Computed values

Compound, Symmetry, System, Functional, Remark, Result
tetragonal Al2FeIr2MnTi2, P-4m2, -, DFT-LDA, -, net magnetic moment μ 0.10 Bohr magnetons per atom
triclinic C10H12N2O4, P-1, -, DFT-LDA, -, computed smallest valence-to-conduction band gap at the same k-point 4.097 eV
MoRuCoAl, Pmmm, -, DFT-LDA, -, "MCA energy (positive for easy-axis anisotropy) 0.060 meV atom⁻¹; volumetric magnetocrystalline anisotropy Kmc (positive for easy axis, negative for easy plane) 0.742 MJ/m³; atomic orbital magnetic moment (most magnetic element) 0.053 Bohr magnetons; isotropic Poisson ratio (VRH) 0.360; longitudinal sound velocity vl (polycrystalline) 6.249 km/s; polycrystalline shear wave velocity 2.919 km/s"
SnReS4, C2/m, -, DFT (r2SCAN), -, density of electronic states g(E) within roughly 0.2 eV on either side of the Fermi level 0.324 states/eV per atom; spin polarization near the Fermi level 51.27 %; largest on-site spin moment 1.809 Bohr magnetons
rhombohedral Ac2H4S, R-3m, -, hybrid DFT (HSE06), -, computed smallest valence-to-conduction band gap at the same k-point 3.535 eV; G_VRH 42.34 GPa; Young's modulus (Voigt–Reuss–Hill average) 105.3 GPa; elastic tensor component C11 147.6 GPa; elastic tensor component C12 42.08 GPa; elastic tensor component C13 30.04 GPa
rhombohedral ordered PbS0.25Te0.75, R-3m, +3% biaxial strain in the (0001) plane, PET-MAD-S 1.6 (machine-learned potential), -, volume 33.6 Å3/atom
trigonal C6Mo3Si2Ti, P3m1, -, MACE-MPA-0 (machine-learned potential), without LO-TO splitting, highest-frequency Γ mode without LO–TO splitting 653 cm⁻¹
Ruddlesden–Popper O7Sr3V2, -, -, DFT (PBEsol), -, density of electronic states g(E) within roughly 0.4 eV on either side of the Fermi level 0.301 states/eV per atom; spin polarization near the Fermi level 2.00 %; largest on-site spin moment 0.045 Bohr magnetons